Computed values

| Crystal | System | Theory | Remark | Result |
|---|---|---|---|---|
| gaseous Rh(NH2)(OAc)2⁺ | doublet, cation of: bis(acetato)(amido)rhodium | ωB97X-D3(BJ) | - | ZPE correction 3.547 eV |
| gaseous GeBrI⁺ | doublet, cation of: bromoiodogermylene | ωB97X-D3(BJ) | - | ZPE correction 0.043 eV |
| gaseous BMe2(NH3) | name: amminedimethylboron | ωB97X-D3(BJ) | - | ZPE correction 3.158 eV |
| gaseous SbH2(NH2) | name: amidodihydridoantimony | ωB97X-D3(BJ) | - | ZPE correction 1.076 eV; minimum harmonic frequency ω_min 244 1/cm; highest ν_harm 3662 1/cm |
| gaseous Ti(OEt) | name: ethoxotitanium | ωB97X-D3(BJ) | a ground state's spin is unsure | ZPE correction 1.897 eV |
| gaseous IrOF4⁻ | triplet, anion of: tetrafluorooxoiridium | ωB97X-D3(BJ) | - | ZPE correction 0.295 eV; minimum harmonic frequency ω_min 150 1/cm; highest ν_harm 996 1/cm |
| gaseous ScCp⁻ | doublet, anion of: (cyclopentadienyl)scandium | ωB97X-D3(BJ) | - | ZPE correction 2.250 eV |
| gaseous Zr(MeCp)Me⁺ | doublet, cation of: methyl(methylcyclopentadienyl)zirconium | ωB97X-D3(BJ) | - | ZPE correction 3.993 eV |
| gaseous CH2Ph⁺ | singlet, cation of: benzyl radical | ωB97X-D3(BJ) | - | ZPE correction 3.221 eV |
| gaseous OsO3⁻ | doublet, anion of: osmium trioxide | ωB97X-D3(BJ) | - | ZPE correction 0.213 eV |
| gaseous HfOBr2⁺ | doublet, cation of: dibromooxohafnium | ωB97X-D3(BJ) | - | ZPE correction 0.097 eV |
| gaseous PtOF2⁻ | doublet, anion of: difluorooxoplatinum | ωB97X-D3(BJ) | - | ZPE correction 0.157 eV |
| gaseous TaO(OH)3 | name: trihydroxooxotantalum | ωB97X-D3(BJ) | - | ZPE correction 1.159 eV; minimum harmonic frequency ω_min 198 1/cm; highest ν_harm 3955 1/cm |
| gaseous MgCpH⁺ | doublet, cation of: (cyclopentadienyl)hydridomagnesium | ωB97X-D3(BJ) | - | ZPE correction 2.335 eV |
| gaseous GaMe2(StBu)⁻ | doublet, anion of: (tert-butanethiolato)dimethylgallium | ωB97X-D3(BJ) | - | ZPE correction 5.285 eV |
| gaseous Nb(O)Me3⁻ | doublet, anion of: trimethyloxoniobium | ωB97X-D3(BJ) | - | ZPE correction 2.845 eV |
| gaseous RuEt(CO)⁻ | singlet, anion of: carbonyl(ethyl)ruthenium | ωB97X-D3(BJ) | a ground state's spin is unsure | ZPE correction 1.940 eV |
| gaseous GeCl4(py)⁺ | doublet, in loosely held pieces, cation of: tetrachloro(pyridine)germanium | ωB97X-D3(BJ) | DFT may falsely share the charge between the ion's pieces | ZPE correction 2.614 eV |
| gaseous InH(OiPr)⁺ | singlet, cation of: hydrido(isopropoxo)indium | ωB97X-D3(BJ) | - | ZPE correction 2.849 eV |
| gaseous FeCpCl(CO)2 | name: dicarbonylchloro(cyclopentadienyl)iron | ωB97X-D3(BJ) | - | ZPE correction 2.862 eV |
| gaseous CoH(CO)2 | name: dicarbonylhydridocobalt | ωB97X-D3(BJ) | - | ZPE correction 0.564 eV; minimum harmonic frequency ω_min 67 1/cm; highest ν_harm 2210 1/cm |
| gaseous AsH2⁻ | singlet, anion of: arsenic dihydride | ωB97X-D3(BJ) | - | ZPE correction 0.325 eV |
| gaseous GeMe3(O2CH)⁺ | doublet, cation of: (formato)trimethylgermane | ωB97X-D3(BJ) | - | ZPE correction 3.615 eV |
| gaseous PtCl(CO)⁻ | singlet, anion of: carbonylchloroplatinum | ωB97X-D3(BJ) | - | ZPE correction 0.259 eV; minimum harmonic frequency ω_min 86 1/cm; highest ν_harm 2034 1/cm |